formula & space group & theory & result \\
\hline
Co$_{12}$ZnAl$_3$ & P4/mmm, tetragonal & DFT (PBE) & formation energy -0.1 eV per atom \\
CaAl2Si2-type BaCd2As2 & P-3m1 & DFT (PBEsol) & cell volume per atom 27 A^3/atom \\